clean GaN(000-1)-2×2 with Ga adatoms, reaction SiH2Cl2(g) → SiH2Cl* + Cl* (dissociative adsorption; SiH2Cl goes to the N rest atom and Cl to the Ga adatom) at an adatom and the nearest rest atom (bare Ga and bare N), 1.05 nm² cell by HSE06-D3(BJ)//r2SCAN+rVV10 (remark: not checked against measurements) => adsorption energy of the reactant before it reacts (negative values mean binding) -1.06 eV, energy of reaction, from isolated reactants to product -3.99 eV
amorphous ternary oxide containing indium and zinc in a mole ratio of 2 to 1, O atom (bonded to 4 In at 2.17 to 2.41 Å), no defects, quench #8 by HSE06 on r2SCAN geometries (remark: such values missed their lab check; a learned potential made the glass; the sign means little, as η is near 1) => ¹⁷O quadrupole coupling C_Q (eQV_zz/h) 2.42 MHz
Al2O3 on In3GaZn2O8 (both amorphous), Al atom (bonded to 4 O at 1.74 to 1.84 Å; 2.1 Å from the defect's centre; 5.0 Å into the amorphous Al2O3 from the interface) at an O vacancy (charge 0; 5.2 Å into the amorphous Al2O3 from the interface) in a stack by r2SCAN ΔSCF on HSE06 geometries (remark: atoms' shifts narrowly missed their lab check; one small model of the interface; the frozen core made Al's shifts 12% off in test molecules) => Al 2p BE shift vs. the same atom without the defect -0.21 eV
β-Si3N4(0001) with surface densities of 6.0 nm⁻² for NH2 and 6.0 nm⁻² for NH, band of the antisymmetric Si-N stretch of NH bonded to two Si (one mode per cell) at the reacting site after the step N-H* + MoF6 → N-MoF5* + HF, 1.5 nm² surface cell by DFT-PBEsol (remark: not checked against measurements; other bonds also changed, which the equation doesn't show; the product may have lower forms; less sure, as it couples to atoms that were held; rough, from few k-points) => IR intensity per cell summed over both in-plane directions 360 km/mol
ZnO, complex formed by gallium at the zinc position and copper at the zinc position, charge +1, spin 1/2, about C1 symmetry, nucleus: Zn with 4 O at 1.96 to 1.99 Å, 3.17 Å from the atom with the most spin by PBEsol on HSE06 geometries => ⁶⁷Zn quadrupolar coupling constant CQ -3.76 MHz, Voronoi atomic spin population ρ 0.004 electrons
ferroelectric LiTaO3, nickel at the lithium position, chemical potentials referenced to the elemental phases by DFT-HSE06 (remark: a hybrid suits this metal reservoir poorly; not checked against measurements) => defect formation energy at mid-gap 1.14 eV, lowest-formation-energy charge state at midgap 1 e, formation energy at the VBM for charge state +3 -3.97 eV, formation energy at the VBM for charge state +2 -2.80 eV, formation energy at the VBM for charge state +1 -1.57 eV, formation energy at the VBM for charge state 0 3.31 eV
anatase TiO2(001) with a terminal hydroxyl coverage of 4.7 OH/nm², reaction O-H* + Sn(NMe2)4 → O-Sn(NMe2)3* + HNMe2 (first ligand exchange), 1.28 nm² supercell by r2SCAN+rVV10 (remark: other bonds change too) => zero-point vibrational contribution to the energy of reaction, from isolated reactants to isolated products 0.04 eV
gaseous CoCp(py), name: (cyclopentadienyl)(pyridine)cobalt by G0W0@ωB97X-D3(BJ)//ωB97X-D3(BJ) (remark: not checked against measurements) => BE of occupied level 1 (levels counted from the highest, degeneracies grouped) 5.3 eV, BE of occupied level 2 (levels counted from the highest, degeneracies grouped) 5.6 eV, BE of occupied level 3 (levels counted from the highest, degeneracies grouped) 6.3 eV, BE of occupied level 4 (levels counted from the highest, degeneracies grouped) 6.3 eV, BE of occupied level 5 (levels counted from the highest, degeneracies grouped) 7.1 eV, BE of occupied level 6 (levels counted from the highest, degeneracies grouped) 7.4 eV
AuAl2 [Fm-3m], free-standing 1.04 nm thick (111) film, 9 atomic layers, both faces Al-terminated and cut 0.87 Å above the next Au layer, 300 K, current along [1-21] by PBEsol + non-self-consistent spin-orbit coupling on rescaled r2SCAN geometries (remark: not checked against measurements) => ballistic conductance per unit width G/W 8.70 G₀/nm, ballistic conductance per unit area 0.649 ×10¹⁵ S/m², specific ballistic conductance (G/A) divided by its bulk value 0.939, conductivity normalised by its bulk value at the same constant τ 0.584
single Ni adatom at an A step (with a square microfacet) of Pd(111) by transition-state theory on RPBE with PBEsol's prefactor (remark: the same calculation in r2SCAN+rVV10 missed its lab check on barriers; the slab's magnetism may be an artefact) => hopping rate per path for step descent at 25 °C 710 s⁻¹, hopping rate per path for step descent at 100 °C 61000 s⁻¹, hopping rate per path for step descent at 250 °C 9.7e+06 s⁻¹, hopping rate per path for step descent at 400 °C 1.6e+08 s⁻¹
Mo(PF3)3 surface species on tetragonal MoSi2(110) with Mo and Si in the outermost layer by RPBE//rev-vdW-DF2 (remark: the same calculation in rev-vdW-DF2 missed its lab check; a ligand is bound by another atom than usual) => formation energy referenced to solid Mo and gas-phase HF, PH3 and H2 -4.45 eV
gaseous Al(iPr)Cl, name: chloro(isopropyl)aluminium by binary-encounter-Bethe (BEB) theory on G0W0 levels//ωB97X-D3(BJ) (remark: not checked against measurements) => total electron impact ionisation cross-section at 8 eV 0.0215 Å², total electron impact ionisation cross-section at 10 eV 0.356 Å², total electron impact ionisation cross-section at 12 eV 0.937 Å², total electron impact ionisation cross-section at 15 eV 2.94 Å², total electron impact ionisation cross-section at 20 eV 6.80 Å², total electron impact ionisation cross-section at 30 eV 11.9 Å²
4H-SiC (P63mc) with V on 6.25% of the Si sites (3.0×10²¹ cm⁻³), periodic array of neutral dopants, site beside 4 C (quasi-cubic), at the undoped r2SCAN lattice, no spin-orbit coupling by DFT-r2SCAN (remark: not checked against measurements) => average energy of the spin-minority V d-derived level within the conduction band, referenced to the valence-band maximum 3.44 eV, bottom of the minority-spin vanadium d level in the conduction band above the valence band edge 2.61 eV, minority-spin V d CB-resonance top, E − E_VBM 5.59 eV, occupancy of the minority-spin V d level in the conduction band 0.0 %, share on V of the minority-spin V d level in the conduction band 65 %
amorphous ternary oxide containing indium and zinc in a mole ratio of 1 to 1, In atom (bonded to 5 O; to 6 O without the defect; 3.78 Å from the defect) at an O vacancy holding one H (charge +1; as H on metal; the missing O was bonded to 1 In and 2 Zn; nearest metals Zn at 1.8 Å, Zn at 1.9 Å, In at 2.4 Å, In at 3.4 Å and Zn at 3.5 Å) by DFT-r2SCAN (remark: not checked against measurements; a learned potential made the glass; without the cell's charged background, about 0.2 eV higher per unit of positive charge; with the core hole its sign may differ) => initial-state ΔBE(In 1s) vs. the In mean in the defect-free film 0.05 eV, In 1s binding energy shift in the initial-state approximation, relative to the same atom without the defect -0.15 eV
amorphous In-Ga-Zn-O (In:Ga:Zn = 1:3:2), Ga atom (bonded to 4 O; to 5 O without the defect; 2.38 Å from the defect) at an O vacancy holding one H (charge -1; as H on metal; the missing O was bonded to 2 Ga and 2 Zn; nearest metals Ga at 1.8 Å, Zn at 2.2 Å, Ga at 2.4 Å, Zn at 3.3 Å and Ga at 3.6 Å) by HSE06 on r2SCAN geometries (remark: such values missed their lab check; a learned potential made the glass; metals trap two of the electrons, and in HSE06 such forms are almost never as stable as charge +1) => C_Q (e²qQ/h) of ⁷¹Ga 22.1 MHz
a-InGaZnO4 with OH (reconstructed), OH → Br at 1.7 nm⁻², recoil ejection of Br from the surface, T = 0 K, cell area A = 1.16 nm², outward recoil ⊥ surface, Br bound to 1 surface Ga, height −0.85 Å relative to the topmost atom by PBEsol on r2SCAN geometries (remark: not checked against measurements; a learned potential made the glass) => frozen-geometry removal energy E_rem of neutral Br 3.97 eV